{"formula": "AgPd5S8", "sg": "#216", "xc": "r2SCAN meta-GGA", "magnetization M [Bohr magnetons per atom]": 0.00}
{"formula": "YPdCu", "sg": "#63", "xc": "r2SCAN meta-GGA", "magnetization M [Bohr magnetons per atom]": 0.00}
{"formula": "Zn3InAlO6", "sg": "#160", "xc": "r2SCAN meta-GGA", "magnetization M [Bohr magnetons per atom]": 0.00}
{"formula": "VMnGa8", "sg": "#221", "xc": "r2SCAN meta-GGA", "magnetization M [Bohr magnetons per atom]": 0.00}
{"formula": "Pt2Mo-type MoNi2", "sg": "Immm", "xc": "r²SCAN+rVV10", "magnetization M [Bohr magnetons per atom]": 0.00}
{"formula": "Sm2Ga3Ge", "sg": "Pmm2", "xc": "r²SCAN+rVV10", "remark": "4f moments left out", "magnetization M [Bohr magnetons per atom]": 0.00}
{"formula": "BaPr2NiO5", "sg": "#71", "xc": "r2SCAN meta-GGA", "remark": "4f moments left out", "magnetization M [Bohr magnetons per atom]": 0.00}
{"formula": "BiSnSe2Br", "sg": "#12", "xc": "r²SCAN+rVV10", "magnetization M [Bohr magnetons per atom]": 0.00}